Computed values

- Cu₅La₂Ni₅ (Pmmm): r2SCAN real dielectric function ε1(633 nm) -6.5, absorptive part ε2 of the complex permittivity for 633 nm light 20